Simulation summary

N(CH₃)₂ detachment step on Al–Ru-terminated RuAl(110) (Al(N(CH₃)₂)2(acac)* → Al(N(CH₃)₂)(acac)* + N(CH₃)₂*), acac: acetylacetonate / harmonic transition-state theory on rev-vdW-DF2 (remark: this method missed its lab check on barriers) / log10(k_1/s⁻¹), forward step, T = 200 °C: 4.3 / log10(k_1/s⁻¹), forward step, T = 300 °C: 5.9 / log10(k_1/s⁻¹), forward step, T = 400 °C: 7.0 / log10(k_rev/s⁻¹) at 300 °C, per site at unit coverages: 4.8 / log₁₀ of the surface reaction probability per collision from the gas phase at 300 °C: 0.0
cubic Cu2 O1 (Pn3̄m, no. 224), Mg incorporated on the Cu sublattice (Mg(Cu)), μ_tot(q = +1) = 0 μB, μ_tot(q = 0) = 1 μB / DD-r²SCAN (remark: it has rearranged away from the named sites) / trap level E_t − E_v (+1/0): 1.51 eV / trap depth E_c − E_t (+1/0): 0.64 eV
amorphous In2O3, 10 non-hydroxyl O atoms (those within 4 Å of the defect) at interstitial H (charge -1; as a hydroxyl; nearest metals In at 2.5 Å, In at 2.6 Å, In at 2.8 Å, In at 2.8 Å and In at 3.0 Å) / r2SCAN (remark: not checked against measurements; a learned potential made the glass; it may ionize in a larger cell; metals trap two of the electrons, and in HSE06 such forms are almost never as stable as charge +1; includes a lasting rearrangement of the glass; without the cell's charged background, about 0.2 eV higher per unit of positive charge) / average initial-state O 1s core-level binding energy shift relative to the same atoms in the defect-free structure: 0.03 eV
substitutional P on the Sc site at the Al₃Sc(111)/Ti(0001) coincidence interface, Γ = 1/0.87 atoms/nm², 1:4 interface supercell, twisted by 0°, Ti lattice strained -1.6% and -1.6% / RPBE (remark: not checked against measurements; an idealized interface, with no sites tried inside the Ti) / minimum segregation energy over all sites, relative to a substitutional site in bulk Al₃Sc (negative if bound): -1.88 eV
surface reaction Al(CH₃)₃(ads) + RhCl(CO)₂(ads) → Al(CH₃)₃Cl(ads) + Rh(CO)₂(ads) on Rh(100) / optB88-vdW//rev-vdW-DF2 (remark: the same calculation in rev-vdW-DF2 missed its lab check; DFT didn't follow the whole path; the top lies below the separated reactants or products) / transition-state energy relative to the separately adsorbed reactants: -0.07 eV
monoclinic HfO2 (P21/c), Sc on Hf's site next to Si on Hf's site, charge 0, spin 1/2, about C1 symmetry, nucleus: O with 1 Si at 1.73 Å and 1 Hf at 2.21 Å, with the most spin / HSE06 (remark: a lower, rearranged state exists) / principal component of A(¹⁷O) with the smallest absolute value: 15.9 MHz / ¹⁷O A-tensor eigenvalue of intermediate magnitude: 16.4 MHz / largest-magnitude principal value of the ¹⁷O hyperfine tensor: -238 MHz / core correction A_1c to the ¹⁷O Fermi-contact hyperfine coupling: 72.4 MHz
gas-phase reaction Hf(MeCp)2(CH3)2 + Si(NH2)4 → Hf(MeCp)(CH3)2(NH2) + Si(NH2)3(cyclo[C(CH3)CHCHCHCH]), second reactant: a molecular model of an amino group; surface modeled: silicon nitride / ωB97X-D3(BJ) / internuclear distance of the reacting Si–N bond in the second reactant: 1.72 Å / Mayer bond index for the Si-N bond that reacts in the second reactant: 1.18 / Hirshfeld (stockholder) charge of silicon in the second reactant: 0.46 e
hexagonal C1 Si1 (P6₃mc, no. 186), B_i at the 90° C-core Shockley partial in the basal plane, 4H polytype, Burgers vector 1/3⟨1-100⟩, line along ⟨11-20⟩, glide plane (0001), core structure: glide set, with the single-period reconstruction, one defect per 12.3 Å of line / HSE06 on r²SCAN geometries (remark: the same calculation in r2SCAN missed its lab check in Si; the clean core has a lower form, which was corrected for) / defect–dislocation interaction energy, attraction counted as positive, Fermi energy 0.51 eV above the valence band edge: 3.23 eV / defect–dislocation interaction energy, attraction counted as positive, Fermi energy 2.61 eV above the valence band edge: 6.85 eV